* Pt (100) on Cu2CdSnS4 (001): r2SCAN+rVV10 shortest distance across 2.28 Å, interface dipole 0.837 eV